First-principles data

Task: estimate the HSE06 + Boltzmann transport with a constant relaxation time result for chromium diphosphide (CrP2) (C2/m) (r2SCAN structure, axes b < c < a) (remark: the same calculation in r2SCAN missed its lab check on Hall coefficients for a constant mean free path; a component's sign depends on the scattering that is assumed; so anisotropic that a polycrystal's value can lie far from the mean).
Answer: ordinary Hall coefficient R_0 in the weak-field limit at 295 K, averaged over directions (negative for electron-like carriers) -25.5 ×10⁻¹⁰ m³/C

Q: What does HSE06 (partly with r²SCAN force constants) + T-matrix and Boltzmann transport give for iron on the gallium site (Fe_{Ga}) in monoclinic gallium sesquioxide (octahedral Ga site, charge +2, 3 unpaired electrons, no free-carrier scattering, 1e20 defects/cm³, axes b < c < a) (remark: the same calculation in r2SCAN missed its lab check on dopants that give free carriers; the defect's scattering is probably a little low; leaves out scattering by the defect's spin or reorientation; the change in the bonds probably reaches beyond the atoms calculated)?
A: The lattice thermal conductivity along the a axis at 300 K is 11.2 W m⁻¹ K⁻¹, the lattice contribution to the thermal conductivity along [010] at 300 K is 17.3 W m⁻¹ K⁻¹ and the lattice thermal conductivity perpendicular to the ab plane at 300 K is 14.8 W m⁻¹ K⁻¹.

Q: What does BEEF-vdW on rescaled rev-vdW-DF2 geometries give for N in place of one Ru atom 3.9 Å below the stepped Ru(10-15) surface (N relaxes off the site) (remark: the same calculation in rev-vdW-DF2 missed its lab check on pure metals)?
A: The ΔE_sub (N from NH3(g) − 3/2 H2(g), Ru to Ru(s)) is 3.76 eV.

Q: What does HSE06 give for interstitial Ni in monoclinic HfO2 (P21/c) (charge -1, spin 1/2, about C1 symmetry, nucleus: Hf with 7 O at 2.10 to 2.26 Å and 1 Ni at 2.71 Å, 2.71 Å from the atom with the most spin) (remark: hardly checked against measurements for such a metal; this charge is never the stable one; the orbital term is left out, and may be large; the isotropic part lacks core polarization)?
A: The ¹⁷⁷Hf Fermi contact hyperfine interaction is -9.97 MHz and the dipolar ¹⁷⁷Hf hyperfine coupling constant T (A∥ = a_iso + 2T) is 0.42 MHz.

Task: estimate the PBEsol + spin-orbit coupling + Boltzmann transport result for FeB-type HfSi with a smooth, uncontaminated (010) surface (primitive surface cell) (remark: the same calculation in r2SCAN missed its lab check on pure metals).
Answer: degree of diffuse electron scattering, 1 - p (0 when purely specular) 0.252, dρ/d(1/t) per surface in the thick-film limit, averaged over transport directions 20.97 μΩ cm nm, surface-scattering contribution to the resistivity–thickness product per surface, thick-film limit, current along [001] 25.46 μΩ cm nm, surface-scattering contribution to the resistivity–thickness product per surface, thick-film limit, current along [100] 16.66 μΩ cm nm, complement of the specularity parameter, 1 - p, before structural relaxation (0 for specular scattering) 0.256 and slope of film resistivity versus inverse thickness per surface, thick-film limit, if surface scattering were fully diffuse 83.10 μΩ cm nm

Task: estimate the r²SCAN ΔSCF on r²SCAN+rVV10 geometries result for a C atom (in C2H4O; bonded to H, O and C, and to C of the surface) of reacted MeCHO (turned into C3H7O (with CH3 from the slab, on Si)) on α-cristobalite SiO2(101) with 2.4 OSiMe3 and 2.4 OH per nm² (coverage 0.61 per nm²) (remark: not checked against measurements; one of several forms of this termination; other products may be lower).
Answer: core-level C 1s binding-energy shift (relative to C bonded to H, O and C in gaseous MeCHO) -2.43 eV, initial-state part of the C 1s shift (relative to C bonded to H, O and C in gaseous MeCHO) -0.86 eV and final-state (screening) part of the C 1s shift (relative to C bonded to H, O and C in gaseous MeCHO) -1.57 eV

Q: What does DD-r²SCAN give for a complex of indium on a lattice site and interstitial copper (In_{Si}–Cu_{i}) in c-elemental silicon (in its lowest form at each charge)?
A: The lowest eigenvalue of the elastic dipole tensor in charge state 0 (positive for lattice expansion) is 9.7 eV, the intermediate eigenvalue of the elastic dipole tensor in charge state 0 (positive for lattice expansion) is 10.3 eV and the largest principal value of the elastic dipole tensor in charge state 0 (positive for lattice expansion) is 10.6 eV.

Task: estimate the LAK on r²SCAN geometries result for an O atom (bonded to 1 Ga and 3 Zn; 3.35 Å from the defect) at an O vacancy holding two H (charge 0; as two H on metals; the missing O was bonded to 2 Ga and 1 Zn; nearest metals Ga at 1.7 Å, Zn at 1.9 Å, Ga at 2.9 Å, Zn at 3.4 Å and Zn at 3.6 Å) in non-crystalline Ga-Zn oxide of metal composition Ga:Zn = 1:5 (remark: such values missed their lab check; a learned potential made the glass; includes a lasting rearrangement of the glass; the sign means little, as η is near 1).
Answer: ¹⁷O quadrupole coupling C_Q (eQV_zz/h) 2.23 MHz

Task: estimate the ωB97M-V/SMD//B3LYP-D4 result for the second intermediate in the aqueous oxidation of the Si-Si bond of SiF3-SiH3 (a cluster model of silicon) by HO2⁻ (3 further explicit waters, etchant at 1 mol/L, multistep oxidation; at this point: adduct).
Answer: Wiberg bond index of the Si–Si bond to the leaving group 0.88, IAO partial charge of the central Si 1.65 e, IAO charge on the leaving Si 0.26 e and Si-O Wiberg bond order (new bond) 0.70

Q: What does HSE06 on r²SCAN geometries give for an O atom (bonded to 3 In and 1 Zn at 2.08 to 2.37 Å) in low-density a-InGaZnO4 (ρ = 5.24 g/cm³) (defect-free, quenched sample 5) (remark: such values missed their lab check; a learned potential made the glass)?
A: The ¹⁷O quadrupole coupling C_Q (eQV_zz/h) is 4.22 MHz.

Task: estimate the HSE06 (relaxed in HSE06) result for a substitutional fluorine impurity (F_O) in an amorphous oxide of In and Zn in the atomic ratio 2:1 (at an O site originally bonded to Zn at 1.87 Å, In at 2.04 Å, Zn at 2.05 Å, Fermi level at the conduction band minimum, against ½F2 and ½O2) (remark: a learned potential made the glass; not checked against measurements; one site in one model).
Answer: formation energy at charge +1 -1.53 eV

Task: estimate the r²SCAN+rVV10 result for a cluster of 3 Ru atoms on the bare InP(110) surface (lowest form found, including any reaction with the surface) (remark: an atom lies within the surface; it reacts with the surface, and a lower structure may well be missing).
Answer: minimum Ru-Ru interatomic distance in the cluster 2.77 Å, nearest-neighbor distance to a surface P atom 2.18 Å, cluster net charge from Bader analysis -0.53 e, m_s of the cluster (Hirshfeld, net) 0.0 μ_B and adhesion energy of the cluster to the support, without cluster relaxation energy (positive = attractive) 13.27 eV

Q: What does RPBE//r²SCAN+rVV10 give for the reaction Zr(NMe2)2* + F* + HNMe2(g) → Zr(NMe2)3* + HF(g) at a top Zr atom (originally bonded to already come out onto the surface, 6.4 Å from its site, and has 6 F) on fluorinated (-111)-oriented slab of monoclinic ZrO2 with 18.0 × 10¹⁴ fluorine atoms per cm² (in a rebuilt form of the surface, 1.33 nm² cell) (remark: not checked against measurements; includes a rearrangement of the surface; the surface has many rebuilt forms, and lower ones may exist; the surface is metastable, as it has a lower form)?
A: The ΔE of ligand uptake is 1.13 eV.

Task: estimate the RPBE on r²SCAN geometries result for a knocked-on arsenic atom in gallium monoarsenide (GaAs) (F-43m) (bonded to 4 Ga, 144-atom cell at 0 K, kicked along [0.75 0.4 1], 54° from pointing at a bonded neighbour, on a line that passes 1.3 Å from the As atom 3.8 Å ahead, one trajectory after a recoil of 14.3 eV) (remark: not checked against measurements).
Answer: max. PE over trajectory frames (perfect lattice taken as zero) 11.01 eV

Q: What does r²SCAN-D4/SMD//B3LYP-D4 with no outer waters give for the aqueous conversion of [LaF4(H2O)3]⁻ (distorted pentagonal bipyramidal, singlet) to [LaF4(H2O)2]⁻ (octahedral, singlet) (balanced by liquid water) (remark: not checked against measurements)?
A: The change in standard Gibbs free energy at 25 °C is -2.3 kJ mol⁻¹.

Q: What does LAK on r²SCAN geometries give for an In atom (with a share of the trapped electrons; neighbours O at 2.10, 2.10 and 2.13 Å; nearest metal Ga at 2.59 Å; 1.78 Å from the defect) at an O vacancy (charge 0; the missing O was bonded to 2 In and 1 Ga; nearest metals Ga at 1.5 Å, In at 1.8 Å, Zn at 3.2 Å, In at 3.3 Å and Zn at 3.4 Å) in In-Ga-Zn oxide (amorphous, 5:1:6 metal atomic ratio) (remark: such values missed their lab check, which had only other elements; a learned potential made the glass; includes a lasting rearrangement of the glass)?
A: The ¹¹⁵In NQCC (C_Q) is -260 MHz and the quadrupolar asymmetry parameter η_Q is 0.76.